First-principles data

* PtSnS3Te (Cm, #8), neutral tellurium-on-tin antisite defect (site 2 of 2), 24-atom supercell: HSEsol density of states within about 0.4 eV of the Fermi energy 0.077 states/eV per atom
* ordered HgSe0.5Te0.5 (100) (Pmn2_1, #31), film 6.7 angstroms in thickness: PET-OMAD-S+D3(BJ) (machine-learned potential) γ_surf 0.41 J m-2
* ZrSrAs2O8 (C2/m, #12), silicon on the arsenic site, 1 out of 6: GGA-PBEsol net spin magnetization integrated over the cell 1 μB, maximum spin magnetic moment on a single atom 0.385 μB
* SnMnSb2O8 (Cmmm, #65), neutral oxygen self-interstitial, 24-atom host supercell, chemical potentials taken from the elemental phases: r2SCAN+rVV10 (remark: not the ground state) energy of formation 2.32 eV
* Zr4FeGa (P4/mcc), neutral Zr vacancy, 24-atom cell: r2SCAN meta-GGA maximum host-atom displacement Δr_max 0.484 Å
* Sr5Se4Te (I4/m), (001) surface, 9.4 Å film: r2SCAN meta-GGA E_vac − E_VBM 4.69 eV
* AgScSr2Te4 (P2/m, #10): GW (G₀W₀@r2SCAN) calculated band gap Eg 1.33 eV
* Al10Ba7 (R-3m, #166), zinc on the aluminum site (site 2 of 3), 1 out of 20: PET-OMAD-S (machine-learned potential) substitutional energy 0.11 eV
* Si8C7Ge (F-43m, #216), nitrogen on the carbon site (site 2 of 2), 1 out of 28: GGA-PBEsol (remark: doubtful) substitutional energy -0.64 eV
* Bi2SnBa, film with its surfaces parallel to the (001) planes, slab thickness of about 9 Å, surface indexed in the ordered cell: rMS-RPBEl density of states within about 0.2 eV of the Fermi energy 0.548 states/eV per atom
* BiIn3Te4 (I4/mmm, #139), neutral indium vacancy (site 2 of 2), 32-atom supercell: r2SCAN meta-GGA density of states within about 0.4 eV of the Fermi energy 0.396 states/eV per atom
* SnGaMg2Sr2 (P2_1/m, #11): PET-OMAD-S (machine-learned potential) Debye temperature from elastic constants 241.7 K
* ordered Ta0.5Nb0.5Mo (Cmm2, #35): DFT-LDA calculated band gap Eg 0.00 eV
* Mo2ULi2O10 (P-1, #2), neutral oxygen vacancy (site 4 of 5), 30-atom supercell: HSEsol calculated largest spacing between adjacent energy levels near the Fermi level 3.062 eV, calculated occupied-unoccupied gap 1.530 eV
* FeLa (11-20) (R-3m, #166), film 7.9 angstroms in thickness: HSE06 hybrid DFT (remark: doubtful) work function 2.88 eV
* Ni2RhIr (I-4m2, #119), palladium on the iridium site, 1 out of 9: GGA-PBEsol density of states within about 0.4 eV of the Fermi energy 1.390 states/eV per atom
* SnGaCu2La (P4/nmm, #129): rMS-RPBEl (remark: doubtful) density of states within about 0.2 eV of the Fermi energy 0.437 states/eV per atom
* MgMnCr4Se8 (F-43m): LDA+U maximum spin magnetic moment on a single atom 4.430 μB
* Al2Cu2Co3 (11-20) (R3m, #160), film 6.5 angstroms in thickness: N12 work function 4.06 eV
* Li5NbO5 (C2/c): r2SCAN meta-GGA calculated largest spacing between adjacent energy levels near the Fermi level 4.454 eV, calculated occupied-unoccupied gap 4.454 eV
* MgYbGa4 (P-6m2), (11-20) surface, 8.7 Å film: r2SCAN meta-GGA γ_surf 1.05 J m-2
* ThNa2As2 (P-3m1, #164): r2SCAN meta-GGA unit-cell parameter a 4.490 Å, cell parameter along the c axis 7.558 Å
* CuCaBN (P4/nmm, #129), sodium on the calcium site, 1 out of 8: rev-vdW-DF2 density of states within about 0.4 eV of the Fermi energy 0.280 states/eV per atom
* ZnCo2Sc2 (100) (Immm, #71), film 9.8 angstroms in thickness: HSE06 hybrid DFT density of states within about 0.2 eV of the Fermi energy 0.507 states/eV per atom
* Bi3In3Se7S (R3m, #160): v2-sregTM density of states within about 0.4 eV of the Fermi energy 0.252 states/eV per atom
* MoCuO4 (110) (Cmcm, #63), film 4.8 angstroms in thickness: r2SCAN meta-GGA E_vac − E_CBM 6.72 eV
* ordered Hg0.875Zn0.125Te (Amm2, #38), neutral tellurium vacancy (site 4 of 5), 32-atom host supercell, chemical potentials taken from the elemental phases: HSE06 hybrid DFT (remark: doubtful: it includes the strain energy of another functional's geometry) energy of formation 1.66 eV
* TiZrSiGe (010) (Pm, #6), film 5.5 angstroms in thickness: GGA-PBEsol γ_surf 1.84 J m-2
* YFeGe2 (R-3m), neutral Ge-on-Fe antisite, 32-atom cell: r2SCAN meta-GGA (remark: not the ground state) density of states within about 0.4 eV of the Fermi energy 0.519 states/eV per atom, spin polarization ratio near the Fermi energy -40.79 %, net spin magnetization integrated over the cell 11.71 μB, maximum spin magnetic moment on a single atom 2.310 μB
* InAgSeTe (010) (Cc, #9), film 8.8 angstroms in thickness: WC (remark: doubtful: it includes the strain energy of another functional's geometry) γ_surf 0.34 J m-2
* AgTl5O2S (P4/mmm, #123): r2SCAN meta-GGA ΔEf -0.29 eV/atom
* CrSeBr (P3m1), neutral Se vacancy, 27-atom cell: r2SCAN meta-GGA net spin magnetization integrated over the cell 29 μB, maximum spin magnetic moment on a single atom 3.581 μB